Simulation summary

Within HSE06, zinc incorporated on the aluminum sublattice (Zn(Al)) in α-Al2O3 (ground-state structure at each charge state q) (remark: not checked against measurements) is found to have a ΔV_rel (q = -1, E_F = E_V) of 5.8 Å³, a relaxation volume in charge state -1 with the Fermi level at the conduction band minimum of -2.4 Å³, a ∂E^f/∂ε_biax, (001) plane, tensile ε > 0, q = -1, E_F = VBM of -245 meV/% and a strain derivative of the defect formation energy under uniaxial tension along [100], charge state -1, Fermi level at the VBM of -86 meV/%.
Within DD-r2SCAN, titanium incorporated on the zirconium sublattice (Ti(Zr)) in m-ZrO2 (ground-state structure at each charge state q) (remark: not checked against measurements) is found to have a relaxation volume in charge state 0 of -5.4 Å³, a strain derivative of the formation energy in charge state 0 under tensile biaxial strain in the (001) plane of 122 meV/% and a strain coefficient of the formation energy for uniaxial stress along [100], tension positive, charge state q = 0 of 31 meV/%.
A vacancy–carbon defect pair (V(O)–C(O)) in polar orthorhombic HfO2 (Pca2_1, No. 29) (ground-state structure at each charge state q) was studied in DD-r2SCAN (remark: not checked against measurements), where its ΔV_rel (q = -4, E_F = E_V) equals 11.3 Å³, its relaxation volume in charge state -4 with the Fermi level at the conduction band minimum equals 4.1 Å³, its ∂E^f/∂ε_biax, (001) plane, tensile ε > 0, q = -4, E_F = VBM equals -129 meV/% and its strain derivative of the defect formation energy under uniaxial tension along [100], charge state -4, Fermi level at the VBM equals 103 meV/%.
Within DD-r2SCAN, Li on Zn's site next to Li on Zn's site in InGaZnO4 (P2/m) (with its cations ordered, in its lowest form at each charge) (remark: not checked against measurements) is found to have a ΔV_rel (q = -1, E_F = E_V) of -3.8 Å³ and a relaxation volume in charge state -1 with the Fermi level at the conduction band minimum of -7.5 Å³.